DFT results

compound  space group  system  functional  remark  result
trigonal ordered Hf$_{1.5}$Zr$_{0.5}$BiAs(11-20) slab  P3m1  thickness t = 9.8 Å  HISS  doubtful: it includes the strain energy of another functional's geometry  γ$_{surf}$ 1.42 J/m²
tetragonal CaZn$_{4}$Al$_{2}$  I4/mmm  neutral missing Zn atom ($\mathrm{v_{Zn}}$), 28-atom supercell, elemental reference states  SevenNet-0 (machine-learned potential)  -  defect formation energy 0.38 eV
Na3CoO2  P42/mnm  (100) surface, 9.3 Å film  HISS  -  calculated E$_{g}$ 2.15 eV
rhombohedral ZnInAsTe  R3m  Bi incorporated on the Te sublattice ($\mathrm{Bi_{Te}}$), sublattice concentration 1/7  HLE16  doubtful: the cells may be in different spin or electronic states, so their differences needn't come from the stated change  calculated largest spacing between adjacent energy levels near the Fermi level 0.347 eV